- Mo2Cr4Zn3C3 [C2/c]: r²SCAN states at the Fermi level 0.52 per eV per atom
- La₁₆Al₁₃ intermetallic [P6̄2m, no. 189]: r²SCAN states at the Fermi level per eV per atom of its element (La 5d) 0.88, states at the Fermi level per eV per atom of its element (La 4f) 0.091, states at the Fermi level per eV per atom of its element (Al 3p) 0.25